r²SCAN predicts that Cr3WTi2C6 (C2/m) (-1.5% uniaxial strain along [010]) has a near-Fermi-level density of states (DOS, window half-width ≈ 0.4 eV) of 0.396 states/eV per atom, a near-EF spin polarization of 39.47 %, a largest single-site spin moment (m_max) of 2.274 μ_B, a total energy per atom referenced to zero strain of 3.035 meV atom⁻¹ and an applied uniaxial stress (σ > 0 for tension) of -6.791 GPa. TPSS predicts that A15 Ta has a near-Fermi-level density of states (DOS, window half-width ≈ 0.2 eV) of 0.910 states/eV per atom. HSE predicts that orthorhombic Sr₃C (Cmme) (at 1 GPa) has a calculated bandgap energy of 0.0 eV. PBEsol+SOC predicts that Fe2Si (P-3m1) has a near-Fermi-level density of states (DOS, window half-width ≈ 0.2 eV) of 0.580 states/eV per atom, a largest single-site spin moment (m_max) of 2.519 μ_B and a highest atom-resolved orbital moment mL in absolute value of 0.044 μ_B. r2SCAN+rVV10 predicts that orthorhombic SnClI (Pnma) (remark: doubtful) has a directionally averaged hole effective mass (harmonic mean) of 0.644 m_0. PET-OMat-S (machine-learned potential) gives Rb2LaBiSe4 (P2/m) (at 1 GPa) a cell volume per atom of 33 Å3/atom. MACE-MPA-0+D3(BJ) (machine-learned potential) predicts that monoclinic C₅H₈NO₃PS (P2₁/c) (at 4.5 GPa) (remark: doubtful: it relaxed to a cell whose proportions differ from the given one's by over 8%) has a minimum optical phonon frequency ω_min at the Γ point (imaginary modes negative) of 65.43 1/cm. PET-OMat-S (machine-learned potential) gives Sr2Pd3ZnGa4 (P-4m2) a bulk modulus B0 of 70 GPa.